CHGNet 0.3.0 (machine-learned potential) gives MoNbTi2S8 (C2/m) (biaxially strained by -1% in the (100) plane) a V/N of 19.0 Å³ per atom.